Computed values

r2SCAN+rVV10 gives the reaction [C2H5O]* + HfCp2Me2 → Me* + [C2H5O]Hf(C5H5)2Me (HfCp2Me2 = bis(cyclopentadienyl)dimethylhafnium) at a full inhibitor layer of ethanol (bound by EtOH → C2H5O* + ½ H2; 6.7 per nm²), less one molecule per cell, on pristine W(110) (1.48 nm² surface unit cell) (remark: an inhibitor lifts off the surface, over an unknown barrier; includes a rearrangement of the surface; the reference layer relaxed to a lower form) a transition-state Bader charge of the reacting W atom of 0.03 e, a transition-state Bader charge of the reacting O atom of -1.25 e, a transition-state Bader charge of the reacting Hf atom of 2.28 e and a transition-state Bader charge of the reacting C atom of -0.38 e.